Computed values

rock salt GaN with Be on 8.33% of the cation sites and Zr on 8.33% of the cation sites (stress-free, one quasi-random Ga40Be4Zr4N48 cell) was studied in DFT (LDA) (remark: the same calculation in HSE06 missed its lab check), where its calculated energy gap (counting any defect levels) equals 1.32 eV.
the reaction CH$_{2}$NCCH* → CHCN* + CH$_{2}$* on Al/Cu-terminated η2-CuAl(001) (axes b < c < a) was studied in harmonic transition-state theory on r2SCAN+rVV10//rev-vdW-DF2 (remark: the same calculation in rev-vdW-DF2 missed its lab check on barriers), where its log₁₀ of the forward rate constant k$_{f}$ (s⁻¹) at 200 °C equals 1.5, its log₁₀ of the forward rate constant k$_{f}$ (s⁻¹) at 300 °C equals 3.8, its log₁₀ of the forward rate constant k$_{f}$ (s⁻¹) at 400 °C equals 5.4, its log10 of the reverse rate coefficient in s⁻¹ per surface site at 300 °C, for unit coverages of the reacting species equals -0.4 and its log10 γ at 300 °C, γ = reaction probability per gas-surface collision equals 0.0.
A Cl atom (in Cl4H3N2Si2; bonded to Si; one of 4 alike) of the adsorbed product of the step N-Si(SiCl3)Cl2* + N2H4 → N-Si(SiCl3)Cl(NHNH2)* + HCl (earlier: Si2Cl6 binds at N-H and loses Cl as HCl; SiCl3 = trichlorosilyl) on β-Si$_{3}$N$_{4}$(0001) (6.0 NH$_{2}$/nm², 6.0 NH/nm²) (adsorption density 0.67 nm⁻²) was studied in r2SCAN on r2SCAN+rVV10 geometries (remark: the product may have lower forms), where its Bader charge on Cl in the ground state equals -0.75 e, its Bader charge of Cl with the core hole (hole charge included) equals 0.02 e, its Bader electrons gained by the adsorbate upon core-hole creation (overestimates the charge transfer) equals 0.12 and its initial-state ΔBE(Cl 2p3/2) range across like atoms (max − min) equals 0.46 eV.
Within r2SCAN+rVV10, a 6-atom Re cluster on monolayer h-BN (lowest heaped or upright form) is found to have a shortest Re-Re distance in the cluster of 2.42 Å, a nearest-neighbor distance to a surface N atom of 2.34 Å, an overall charge state of the cluster from Bader charge analysis of 0.43 e, a net spin magnetisation of the cluster by Hirshfeld partitioning of 1.8 Bohr magnetons and an energy to detach the cluster from the support with its shape held frozen (positive if bound) of 2.16 eV.